First-principles data

TiRhCu2 (100) in I4/mmm, 3.6 Å thick film by rVV10 (remark: doubtful: it includes the strain energy of another functional's geometry) -> surface energy γ 2.07 J/m^2
ScHfTaO6 in P42nm by DFT-PBEsol -> bulk modulus 213 GPa
Cu2InFeSe4 in I-42m by AM05 -> density of electronic states g(E) within roughly 0.4 eV on either side of the Fermi level 0.529 states/eV per atom, spin polarisation of the electronic states near the Fermi level -18.78 %, highest spin moment of any atom 3.242 μB
Ca2PtPd3Ga4 in P-4m2, neutral Ca-on-Pd antisite (5-fold site), 30-atom cell by MVS -> density of electronic states g(E) within roughly 0.4 eV on either side of the Fermi level 0.412 states/eV per atom
Fe2Al3 in I4/mmm by DFT-PBEsol -> minimum optical phonon frequency ω_min at the Γ point (imaginary modes negative) 190.5 1/cm
D022 HfGa3 in I4/mmm, indium dopant on a gallium site (site 2 of 2), site fraction 1/27 by DFT (LDA) (remark: doubtful: it includes the strain energy of another functional's geometry) -> substitution energy 0.45 eV
YSc4Hf in Amm2, Ta substituting for Y, 1 in 6 by DFT-r2SCAN -> density of electronic states g(E) within roughly 0.4 eV on either side of the Fermi level 1.394 states/eV per atom
GeSi3C3Sn in P1, arsenic dopant on a carbon site (site 6 of 6), site fraction 1/12 by DFT-r2SCAN -> density of electronic states g(E) within roughly 0.4 eV on either side of the Fermi level 0.132 states/eV per atom